TaNb3Mn4 in P4/mmm, No. 123 was studied in DFT-r2SCAN, where its colour CIELAB (L*) equals 83, its colour CIELAB (a*) equals -1, its colour CIELAB (b*) equals 1 and its colour CIELAB (C*) equals 1. Within DFT-r2SCAN, HfZrMnRu in P4mm is found to have a colour CIELAB (L*) of 75, a colour CIELAB (a*) of 1, a colour CIELAB (b*) of 1 and a colour CIELAB (C*) of 1. SmZnSn in P63/mmc, No. 194 was studied in DFT-r2SCAN, where its colour CIELAB (L*) equals 76, its colour CIELAB (a*) equals 5, its colour CIELAB (b*) equals 0.00 and its colour CIELAB (C*) equals 5. Within DFT-r2SCAN, Ca5Ga2 in Ibam, No. 72 is found to have a colour CIELAB (L*) of 81, a colour CIELAB (a*) of 0.00, a colour CIELAB (b*) of 0.00 and a colour CIELAB (C*) of 0.00. Within DFT-r2SCAN, Ca6Ag5 in Immm is found to have a colour CIELAB (L*) of 85, a colour CIELAB (a*) of -1, a colour CIELAB (b*) of 6 and a colour CIELAB (C*) of 6. Zr3Si2 in P4/mbm, No. 127 was studied in DFT-r2SCAN, where its colour CIELAB (L*) equals 75, its colour CIELAB (a*) equals 0.00, its colour CIELAB (b*) equals 5 and its colour CIELAB (C*) equals 5. Within DFT-r2SCAN, NbMoRu in P4/nmm, No. 129 is found to have a colour CIELAB (L*) of 84, a colour CIELAB (a*) of 2, a colour CIELAB (b*) of 1 and a colour CIELAB (C*) of 2. ZrCrAs in P-62m, No. 189 was studied in DFT-r2SCAN, where its colour CIELAB (L*) equals 78, its colour CIELAB (a*) equals -3, its colour CIELAB (b*) equals 1 and its colour CIELAB (C*) equals 3. MnFe2B4 in Immm, No. 71 was studied in DFT-r2SCAN, where its colour CIELAB (L*) equals 79, its colour CIELAB (a*) equals -2, its colour CIELAB (b*) equals 7 and its colour CIELAB (C*) equals 7. Within DFT-r2SCAN, CaYGa in P63/mmc, No. 194 is found to have a colour CIELAB (L*) of 79, a colour CIELAB (a*) of 0.00, a colour CIELAB (b*) of 12 and a colour CIELAB (C*) of 12. LaCuSi in P63/mmc, No. 194 was studied in DFT-r2SCAN, where its colour CIELAB (L*) equals 70, its colour CIELAB (a*) equals 4, its colour CIELAB (b*) equals 0.00 and its colour CIELAB (C*) equals 4. Within DFT-r2SCAN, LaAgBiO in P4/nmm, No. 129 is found to have a colour CIELAB (L*) of 54, a colour CIELAB (a*) of 8, a colour CIELAB (b*) of -23 and a colour CIELAB (C*) of 24.